Computed values

RbTl₄Br₅ (Immm, no. 71); r2SCAN+rVV10; volume 36.7 Å³ per atom
PdAg (C2/m, no. 12); r2SCAN; volume 16.0 Å³ per atom
RbMgPdCl₆ (C2, no. 5); r2SCAN+rVV10; volume 28.1 Å³ per atom
Na2PbPuCl8 (P2/m); r2SCAN+U; volume 29.4 Å³ per atom
Zr₂Mn₃Ni (R-3m, no. 166); r2SCAN; volume 16.0 Å³ per atom
Sm3NiSi2 (Pnma); r2SCAN; volume 23.2 Å³ per atom
Ti₂NiZn (Pmma, no. 51); r2SCAN; volume 14.4 Å³ per atom
PdCuAuIn (F-43m); r2SCAN; volume 16.1 Å³ per atom
SrCuSn₄ (P2₁/m, no. 11); r2SCAN; volume 26.2 Å³ per atom
ordered Hf₀.₅Zr₁.₅CSe (P3m1, no. 156); r2SCAN; volume 16.3 Å³ per atom
SrMn₃(BO₃)₄ (C2, no. 5); r2SCAN+U; volume 10.0 Å³ per atom
Cu₂PdF₈ (C2/m, no. 12); r2SCAN+U+rVV10; volume 12.0 Å³ per atom
Fe₅Ir (Cmmm, no. 65); r2SCAN; volume 12.4 Å³ per atom
SrPbTe₂ (P4/mmm, no. 123); r2SCAN+rVV10; volume 35.7 Å³ per atom
Ca₂MgIn₃ (Fmmm, no. 69); r2SCAN; volume 26.9 Å³ per atom
SrMgCu2 (P63/mmc); r2SCAN; volume 22.9 Å³ per atom